First-principles data

According to MACE-MPA-0 (machine-learned potential), face-centered cubic Ta has an energy relative to the Cccm phase of 137.2 meV per atom.